Computed values

Co2GaGe in #225 (biaxial ε∥ = +1.5%, (001) plane) was studied in DFT-HSE06, where its computed energy gap equals 0.0 eV.